DFT (PBEsol) gives Si at the Σ11 (113)[1-10] STGB in bcc W (1 solute atom per 1.00 nm²) (remark: only its sign in r2SCAN was checked against measurements) a change in Griffith work of interfacial separation per solute atom (Rice-Wang, negative if embrittling), solute at the energetically preferred site on either fracture surface of -0.80 eV.
DFT (PBEsol) gives Mn substituting for Cu at the coincidence interface of Al-terminated θ-CuAl2(001) with Ti(0001) (one solute atom per 1.08 nm², matched at 3:15 surface cells, rotated by 15°, Ti strained by 0.1% and -3.6%) (remark: the same calculation in r2SCAN missed its lab check; an idealized interface, with no sites tried inside the Ti; the partner has distorted; the interface was relaxed in a higher electronic state; the conductor would break within itself first; the fracture surfaces are metastable) a Rice-Wang change in work of separation per solute atom, solute on the CuAl2 fracture surface (negative if embrittling) of 0.01 eV.
DFT (PBEsol) predicts that V at the Σ5 (210)[001] symmetric tilt grain boundary in bcc Mo (one solute atom per 0.89 nm²) (remark: only its sign in r2SCAN was checked against measurements; the fracture surfaces are metastable) has a Rice-Wang strengthening energy per solute atom (positive = strengthening, negative = embrittling), solute left at its as-cleaved site of 0.16 eV.
DFT (r2SCAN) gives Zr at the coincidence interface of Mo(110) with TiN(001) (one solute atom per 0.84 nm², matched at 12:10 surface cells, rotated by 26.2°, TiN strained by -1.9% and -4.1%) (remark: this method missed its lab check; an idealized interface, with no sites tried inside the TiN; the fracture surfaces are metastable) a Rice-Wang change in work of separation per solute atom, solute on the TiN fracture surface (negative if embrittling) of 3.85 eV and a segregation-induced change in W_sep per unit area (solute staying on the TiN fracture surface) of 0.73 J/m².
DFT (r2SCAN) gives Cl substituting for Ni at the coincidence interface of NiAl(110) with N-terminated wurtzite AlN(000-1) (one solute atom per 0.93 nm², matched at 8:11 surface cells, rotated by 12.4°, AlN strained by 3.7% and -2.7%) (remark: this method missed its lab check; an idealized interface, with no sites tried inside the AlN; a lower, rearranged form isn't counted; the conductor would break within itself first) a Rice-Wang change in work of separation per solute atom, solute on the NiAl fracture surface (negative if embrittling) of -1.98 eV and a segregation-induced change in W_sep per unit area (solute staying on the NiAl fracture surface) of -0.34 J/m².
r2SCAN+rVV10 gives Ti substituting for Co at the coincidence interface of Si-terminated CoSi2(111) with two sheets of graphene (one solute atom per 1.10 nm², matched at 3:7 surface cells, rotated by 10.9°, graphene strained by 0.1% and 0.1%) (remark: the same calculation in r2SCAN missed its lab check; an idealized interface, with no sites tried inside the graphene; a lower, rearranged form isn't counted) a Rice-Wang change in work of separation per solute atom, solute on the CoSi2 fracture surface (negative if embrittling) of -0.04 eV and a segregation-induced change in W_sep per unit area (solute staying on the CoSi2 fracture surface) of -0.01 J/m².
RPBE predicts that Co substituting for W at the coincidence interface of tetragonal WSi2(110) with Si-terminated 3C-SiC(111) (one solute atom per 0.71 nm², matched at 4:9 surface cells, rotated by 0.2°, SiC strained by -1.7% and -2.5%) (remark: the same calculation in r2SCAN missed its lab check; an idealized interface, with no sites tried inside the SiC; includes a transfer of charge that parted faces wouldn't have) has a Rice-Wang change in work of separation per solute atom, solute on the SiC fracture surface (negative if embrittling) of 1.50 eV.
DFT (PBEsol) gives bismuth at the coincidence-site-lattice interface between copper (111) and tantalum-terminated rock-salt TaN(111) (areal solute density 1/0.72 nm⁻², commensurate 13:9 surface cells, θ = 13.9°, ε(TaN) = -2.3%, -2.3%) (remark: the same calculation in r2SCAN missed its lab check; an idealized interface, with no sites tried inside the TaN; the partner has distorted; the conductor would break within itself first) a Rice-Wang change in work of separation per solute atom, solute on the TaN fracture surface (negative if embrittling) of -3.38 eV.
DFT (PBEsol) predicts that Al substituting for Si at the coincidence interface of tetragonal MoSi2(110) with β-Si3N4(0001) (one solute atom per 0.53 nm², matched at 3:1 surface cells, rotated by 29.9°, Si3N4 strained by 3.1% and 2.8%) (remark: the same calculation in r2SCAN missed its lab check; an idealized interface, with no sites tried inside the Si3N4; the fracture surfaces are metastable) has a Rice-Wang change in work of separation per solute atom, solute on the MoSi2 fracture surface (negative if embrittling) of -0.17 eV.
DFT (r2SCAN) predicts that Zn on an Al site at the Σ5 (310)[001] symmetric tilt grain boundary of θ-phase CuAl2 (1 solute atom per 0.91 nm²) (remark: not checked against measurements) has a change in Griffith work of interfacial separation per solute atom (Rice-Wang, negative if embrittling), solute at the energetically preferred site on either fracture surface of -0.13 eV, an areal change in separation energy caused by the solute, for the most favorable site on either fracture surface of -0.02 J/m² and a segregation energy at the free surface for the solute in its preferred site on either fracture surface, zero at a substitutional site in bulk CuAl2 (negative = segregates) of -0.37 eV.
DFT (PBEsol) gives Zn substituted on the Al sublattice at the Al-terminated θ-CuAl2(001) ‖ TiN(001) coincidence interface (areal solute density 1/0.72 nm⁻², commensurate 1:4 surface cells, θ = 0°, ε(TiN) = 0.3%, 0.3%) (remark: the same calculation in r2SCAN missed its lab check; an idealized interface, with no sites tried inside the TiN) a Rice-Wang change in work of separation per solute atom, solute on the TiN fracture surface (negative if embrittling) of 1.75 eV.
DFT (r2SCAN) predicts that vanadium at the coincidence interface joining Cu(111) to bcc Ta(110) (solute coverage 1 atom per 0.78 nm², 14:10 coincidence cell, 10.2° rotation, Ta strained 3.1% and -2.7%) (remark: this method missed its lab check; an idealized interface, with no sites tried inside the Ta; the conductor would break within itself first) has a Rice-Wang change in work of separation per solute atom, solute on the Ta fracture surface (negative if embrittling) of 0.37 eV and a change in ideal work of separation per area, solute remaining on the Ta surface of 0.08 J/m².
DFT (r2SCAN) gives fcc Ir Σ3(111)[1-10] symmetrical tilt grain boundary with W solute (1 solute atom per 0.77 nm²) (remark: only its sign was checked against measurements) a change in Griffith work of interfacial separation per solute atom (Rice-Wang, negative if embrittling), solute at the energetically preferred site on either fracture surface of -0.28 eV and an areal change in separation energy caused by the solute, for the most favorable site on either fracture surface of -0.06 J/m².
DFT (PBEsol) gives Ti substituting for Si at the coincidence interface of Si-terminated CoSi2(111) with Ru(0001) (one solute atom per 0.86 nm², matched at 7:13 surface cells, rotated by 5.2°, Ru strained by 2% and 2%) (remark: the same calculation in r2SCAN missed its lab check; an idealized interface, with no sites tried inside the Ru; the conductor would break within itself first) a Rice-Wang change in work of separation per solute atom, solute on the Ru fracture surface (negative if embrittling) of 2.05 eV.
DFT (PBEsol) predicts that hydrogen at the [1-10] tilt Σ11 (332) symmetric coincidence-site-lattice grain boundary in FCC Cu (1 solute atom per 1.20 nm²) (remark: only its sign in r2SCAN was checked against measurements) has a change in Griffith work of interfacial separation per solute atom (Rice-Wang, negative if embrittling), solute at the energetically preferred site on either fracture surface of -0.61 eV.
RPBE gives Cl at the coincidence interface of Ru(0001) with N-terminated wurtzite AlN(000-1) (one solute atom per 0.76 nm², matched at 4:3 surface cells, rotated by 30°, AlN strained by 0.5% and 0.5%) (remark: the same calculation in r2SCAN missed its lab check; an idealized interface, with no sites tried inside the AlN) a Rice-Wang change in work of separation per solute atom, solute on the Ru fracture surface (negative if embrittling) of -4.04 eV.
RPBE gives Ga at the coincidence interface of Cu(111) with Si-terminated 3C-SiC(111) (one solute atom per 0.72 nm², matched at 13:9 surface cells, rotated by 13.9°, SiC strained by -1.4% and -1.4%) (remark: the same calculation in r2SCAN missed its lab check; an idealized interface, with no sites tried inside the SiC; the conductor would break within itself first) a Rice-Wang change in work of separation per solute atom, solute on the Cu fracture surface (negative if embrittling) of -0.30 eV.
DFT (r2SCAN) predicts that Sb impurity at the coincidence interface of (111)-oriented Cu and (0001)-oriented Ru (solute coverage 1 atom per 0.72 nm², 13:12 coincidence cell, 16.1° rotation, Ru strained -2.7% and -2.7%) (remark: this method missed its lab check; an idealized interface, with no sites tried inside the Ru; the conductor would break within itself first) has a Rice-Wang change in work of separation per solute atom, solute on the Ru fracture surface (negative if embrittling) of -1.94 eV and a change in ideal work of separation per area, solute remaining on the Ru surface of -0.43 J/m².
RPBE gives Ta segregant at the N-terminated Rh(111)/TiN(111) coincidence interface (areal solute density 1/1.00 nm⁻², commensurate 16:13 surface cells, θ = 13.9°, ε(TiN) = -0.4%, -0.4%) (remark: the same calculation in r2SCAN missed its lab check; an idealized interface, with no sites tried inside the TiN) a Rice-Wang change in work of separation per solute atom, solute on the Rh fracture surface (negative if embrittling) of 0.63 eV.
DFT (PBEsol) predicts that Ru substituting for Al at the coincidence interface of NiAl(110) with bcc Ta(110) (one solute atom per 0.70 nm², matched at 2:3 surface cells, rotated by 0°, Ta strained by 0.1% and 0.1%) (remark: the same calculation in r2SCAN missed its lab check; an idealized interface, with no sites tried inside the Ta; the conductor would break within itself first) has a Rice-Wang change in work of separation per solute atom, solute on the NiAl fracture surface (negative if embrittling) of 1.02 eV.
DFT (PBEsol) predicts that fcc Rh Σ3(111)[1-10] symmetrical tilt grain boundary with Ni solute (1 solute atom per 0.75 nm²) (remark: only its sign in r2SCAN was checked against measurements) has a change in Griffith work of interfacial separation per solute atom (Rice-Wang, negative if embrittling), solute at the energetically preferred site on either fracture surface of -0.04 eV.
DFT (r2SCAN) predicts that Mg substituted on the Co sublattice at the Si-terminated CoSi2(111) ‖ N-terminated WC-type TaN(0001) coincidence interface (areal solute density 1/0.86 nm⁻², commensurate 7:12 surface cells, θ = 10.9°, ε(TaN) = -2.2%, -2.2%) (remark: this method missed its lab check; an idealized interface, with no sites tried inside the TaN; may depend strongly on the coverage; a lower structure may exist; the clean interface may be only metastable; the conductor would break within itself first; the fracture surfaces are metastable) has a Rice-Wang change in work of separation per solute atom, solute on the CoSi2 fracture surface (negative if embrittling) of 0.67 eV and a segregation-induced change in W_sep per unit area (solute staying on the CoSi2 fracture surface) of 0.13 J/m².
DFT (r2SCAN) predicts that Ni substituting for Co at the coincidence interface of Si-terminated CoSi2(111) with β-Si3N4(0001) (one solute atom per 0.49 nm², matched at 4:1 surface cells, rotated by 0°, Si3N4 strained by -1.2% and -1.2%) (remark: this method missed its lab check; an idealized interface, with no sites tried inside the Si3N4; depends on the coverage, as the cell is narrow; the fracture surfaces are metastable) has a Rice-Wang change in work of separation per solute atom, solute on the CoSi2 fracture surface (negative if embrittling) of -0.02 eV and a segregation-induced change in W_sep per unit area (solute staying on the CoSi2 fracture surface) of -0.01 J/m².
DFT (r2SCAN) predicts that Cu substituting for Si at the coincidence interface of Pnma NiSi(010) with Ta-terminated WC-type TaN(0001) (one solute atom per 1.42 nm², matched at 5:19 surface cells, rotated by 7.4°, TaN strained by 3.5% and -3%) (remark: this method missed its lab check; an idealized interface, with no sites tried inside the TaN; the host has moments that may be an artifact; the conductor would break within itself first) has a Rice-Wang change in work of separation per solute atom, solute on the TaN fracture surface (negative if embrittling) of 0.30 eV and a segregation-induced change in W_sep per unit area (solute staying on the TaN fracture surface) of 0.03 J/m².
RPBE gives Zn substituting for Ir at the Σ5 (310)[001] symmetric tilt grain boundary in CsCl-type IrAl (one solute atom per 0.85 nm²) (remark: not checked against measurements) a change in Griffith work of interfacial separation per solute atom (Rice-Wang, negative if embrittling), solute at the energetically preferred site on either fracture surface of -0.96 eV.
DFT (r2SCAN) predicts that Ti substituting for Al at the Al3Sc(111)/N-terminated TiN(111) coincidence interface (areal solute density 1/0.87 nm⁻², commensurate 1:4 surface cells, θ = 0°, ε(TiN) = -3.4%, -3.4%) (remark: this method missed its lab check; an idealized interface, with no sites tried inside the TiN; the conductor would break within itself first) has a Rice-Wang change in work of separation per solute atom, solute on the TiN fracture surface (negative if embrittling) of -2.31 eV and a segregation-induced change in W_sep per unit area (solute staying on the TiN fracture surface) of -0.43 J/m².
RPBE gives Al in an interstitial site at the (11-21) twin boundary of WC-structured TaN (1 solute atom per 0.66 nm²) (remark: not checked against measurements) a Rice-Wang strengthening energy per solute atom (positive = strengthening, negative = embrittling), solute left at its as-cleaved site of -2.79 eV.
RPBE gives P on the Rh site at the coincidence interface between RhAl(110) and O-terminated α-quartz SiO2(0001) (areal solute density 1/1.25 nm⁻², commensurate 10:6 surface cells, θ = 0°, ε(SiO2) = 0.9%, -1.1%) (remark: the same calculation in r2SCAN missed its lab check; an idealized interface, with no sites tried inside the SiO2; the partner has distorted; a lower, rearranged form isn't counted; the conductor would break within itself first; the fracture surfaces are metastable; the bare oxygen-rich face may have a lower form) a Rice-Wang change in work of separation per solute atom, solute on the RhAl fracture surface (negative if embrittling) of 1.53 eV.
DFT (r2SCAN) gives Al substituting for Ni at the (111) twin boundary in MnP-type NiSi (one solute atom per 1.14 nm²) (remark: not checked against measurements; the cut leaves faces that lie above the crystal's plain ones) a Rice-Wang strengthening energy per solute atom (positive = strengthening, negative = embrittling), solute left at its as-cleaved site of -0.58 eV, a change in work of separation per unit area (solute left in its as-cleaved position) of -0.08 J/m² and a surface segregation energy from a substitutional site in bulk NiSi, solute left at its as-cleaved site (negative if bound) of -1.91 eV.
RPBE gives Pd impurity at the coincidence interface of (110)-oriented Mo and (0001)-oriented Ru (solute coverage 1 atom per 1.05 nm², 15:16 coincidence cell, 24.7° rotation, Ru strained 3% and 0.9%) (remark: the same calculation in r2SCAN missed its lab check; an idealized interface, with no sites tried inside the Ru) a Rice-Wang change in work of separation per solute atom, solute on the Ru fracture surface (negative if embrittling) of -0.15 eV.
DFT (PBEsol) gives P at the coincidence interface of Cu(001) with TiN(001) (one solute atom per 0.83 nm², matched at 13:9 surface cells, rotated by 33.7°, TiN strained by 1.5% and 1.5%) (remark: the same calculation in r2SCAN missed its lab check; an idealized interface, with no sites tried inside the TiN) a Rice-Wang change in work of separation per solute atom, solute on the TiN fracture surface (negative if embrittling) of 0.94 eV.
DFT (PBEsol) gives Sn on the Si site at the (113) twin boundary in C54 TiSi2 (Γ = 1/0.72 atoms/nm², orthorhombic axes labelled so that a < b < c) (remark: not checked against measurements; the fracture surfaces are metastable) a change in Griffith work of interfacial separation per solute atom (Rice-Wang, negative if embrittling), solute at the energetically preferred site on either fracture surface of -0.63 eV.